Computed values

* bare monoclinic HfO2(001), C atom (bonded to 3 H and C, and to Hf of the surface; one of 2 alike) of intact adsorbed ZnEt2, coverage 0.95 per nm²: PBEsol ΔSCF on r2SCAN+rVV10 geometries (remark: not checked against measurements; the surface is metastable, as it has a lower form) core-level C 1s binding-energy shift relative to C bonded to 3 H and C in gaseous ZnEt2 0.17 eV
* interfacial diffusion of S at the Cu(111)/α-Al2O3(0001) coincidence interface with Al termination, near-coincidence 13:4 cell, rotated through 13.9°, Al2O3 layer under -4.2% and -4.2% in-plane strain: RPBE (remark: the same calculation in r2SCAN missed its lab check; an idealized interface; metastable, as the host can rebuild around the defect; the cell's two interfaces act on each other across the thin layer) energy barrier for S interstitial or interstitialcy migration along [-101] 0.67 eV, energy barrier for S interstitial or interstitialcy migration along [1-21] 0.67 eV
* isolated Ni adatom on Rh(111) at an A step (square microfacet): transition-state theory on PBEsol (remark: the same calculation in r2SCAN+rVV10 missed its lab check on barriers; only a scale, as the barrier is under 3 kT) rate constant k(400 °C) per path for terrace hops 1.9e+11 s⁻¹
* amorphous SiO2 bearing free OH, reconstructed and then loaded with 2.8 HCl per square nanometre, recoil ejection of H2O from the surface, 0 K, 1.45 nm² cell, one trajectory, 1.018 eV kick of H2O as one unit along the outward surface normal, not covalently bound, O 0.83 Å beneath the topmost atom: r2SCAN molecular dynamics (remark: may be off, as the trajectory didn't conserve energy well; a learned potential made the glass) magnetic moment summed over the atomic spheres of the H2O at 133.3 fs 0.00 Bohr magnetons, magnetic moment summed over the atomic spheres of the H2O at 158.8 fs 0.00 Bohr magnetons
* amorphous indium gallium oxide with an atomic In:Ga ratio of 1:2, Ga atom (bonded to 5 O; to 4 O without the defect; 3.85 Å from the defect) at an O vacancy holding one H (charge +1; as H on metal; the missing O was bonded to 3 Ga; nearest metals Ga at 1.7 Å, Ga at 1.9 Å, Ga at 2.2 Å, In at 3.2 Å and Ga at 3.7 Å): HSE06 on r2SCAN geometries (remark: such values missed their lab check; a learned potential made the glass; includes a lasting rearrangement of the glass) ⁷¹Ga quadrupole coupling constant (C_Q) -15.5 MHz
* wurtzite GaN with 25% Zn and 25% Sn on the cation sublattice, no applied stress, one SQS realization with cell contents Ga24Zn12Sn12N48, uniformly poled (one domain): HSE06 (remark: the same calculation in r2SCAN+rVV10 missed its lab check) d33 4.2 pm/V, d31 -2.0 pm/V, d15 -4.1 pm/V, d33,f of a substrate-clamped film along the c axis 3.02 pm/V
* amorphous indium gallium oxide with an atomic In:Ga ratio of 1:5, O atom (bonded to 1 In and 2 Ga at 1.89 to 2.17 Å), pristine, quenched model 4: HSE06 on r2SCAN geometries (remark: such values missed their lab check; a learned potential made the glass) NQCC C_Q for ¹⁷O 4.04 MHz
* bare cubic TaN(100), distorted, C atom (bonded to 3 H and Al, and to Ta of the surface) of intact adsorbed AlMe2(OiPr), coverage 0.65 per nm²: PBEsol ΔSCF on r2SCAN+rVV10 geometries (remark: its lab check passed, but had no case like this; the thin slab distorts; the surface is metastable, as it has a lower form; the slab is probably too thin, so it may be 0.4 eV off) C 1s binding energy (referenced to the Fermi level, calibrated to one measured line) 284.60 eV
* rutile SnO2 [P42/mnm], Cd on Sn's site, charge -1, spin 1/2, about C2h symmetry, nucleus: Sn with 6 O at 1.98 to 2.08 Å, 3.89 Å from the atom with the most spin, mean of 2 alike: HSE06 (remark: the isotropic part lacks core polarization) tin-119 hyperfine tensor eigenvalue with the smallest absolute value 32.2 MHz, A(¹¹⁹Sn) principal value (middle in magnitude) 32.9 MHz, largest-magnitude principal value of the ¹¹⁹Sn hyperfine tensor 33.4 MHz
* corundum (Al2O3), Ge(Al)-N(O) associate, charge -1, spin 1/2, about C1 symmetry, nucleus: O with 3 Al at 1.81 to 1.94 Å and 1 Ge at 2.20 Å, 2.2 Å from the atom with the most spin: HSE06 (remark: this charge is never the stable one) smallest-magnitude principal value of the ¹⁷O hyperfine tensor -38.6 MHz, principal component of A(¹⁷O) with the second-largest magnitude -38.6 MHz, largest-magnitude principal value of the ¹⁷O hyperfine tensor -64.0 MHz, core spin-polarisation contribution to A_iso(¹⁷O) 6.10 MHz
* amorphous gallium zinc oxide with an atomic Ga:Zn ratio of 2:1, O atom (bonded to 2 Ga and 1 Zn; 3.57 Å from the defect) at interstitial H (charge +1; as a hydroxyl; nearest metals Zn at 2.4 Å, Zn at 2.5 Å, Ga at 2.6 Å, Zn at 2.7 Å and Ga at 3.0 Å): HSE06 on r2SCAN geometries (remark: such values missed their lab check; a learned potential made the glass; includes a lasting rearrangement of the glass; the sign means little, as η is near 1) NQCC C_Q for ¹⁷O -5.45 MHz
* Sn_B-doped cubic BN (F-43m) at 1.56% B-site occupancy (1.3×10^21 cm^-3), without spin-orbit coupling, periodic arrangement of neutral dopant atoms, undoped bulk r2SCAN cell dimensions: r²SCAN (remark: not checked against measurements) Fermi energy measured from the bottom of the conduction band for rigid filling of the undoped host bands with as many electrons 0.480 eV, density of states at the Fermi energy for a rigid-band model of the pristine host with equal electron density 4.4e+21 per eV per cm³